Calculated properties

Compound; Symmetry; Functional; Result
IrB3; P63/mmc; DFT (r2SCAN); "L* 70; a* value 5; b* (CIELAB color) 13; CIELAB chroma C* 14"
ULiKTe3; Cmcm; r2SCAN+rVV10; "unsigned quadrupole coupling constant (QCC) of Li 0.029 MHz; maximum lithium nuclear quadrupole resonance (NQR) frequency 0.016 MHz"
Co3V2MgSb3; Cc; DFT (r2SCAN); "EFG tensor eigenvalue Vzz for Mg -0.24 ×10²¹ V/m²; (Vxx − Vyy)/Vzz at the Mg site 0.52; unsigned quadrupole coupling constant (QCC) of Mg 1.13 MHz; maximum magnesium nuclear quadrupole resonance (NQR) frequency 0.324 MHz"
Ba2TeS; R-3m; r2SCAN+rVV10; "K/μ 1.75; longitudinal sound velocity 3.76 km s⁻¹; sound velocity vT (shear mode) 2.14 km s⁻¹; vm 2.38 km s⁻¹; Debye temperature θD 211 K; κ_min 0.40 W/m-K"